First-principles data

Co4PtNiAl2 [C2/m]; vdW-DF-cx; density of electronic states g(E) within roughly 0.4 eV on either side of the Fermi level 1.156 states/eV per atom; degree of spin polarisation around EF -48.91 %; maximum spin magnetic moment on a single atom 1.268 Bohr magnetons
Ti₄Ir₃ [#148]; GAM; density of electronic states g(E) within roughly 0.4 eV on either side of the Fermi level 1.039 states/eV per atom